First-principles data

Tl2MgCdF6 in P4/mmm was studied in HSE06, where its volume equals 15.8 Å³/atom. Within r²SCAN, Cd1 Np1 O4 in Cmmm is found to have a formation energy from the elements of -2.48 eV atom⁻¹.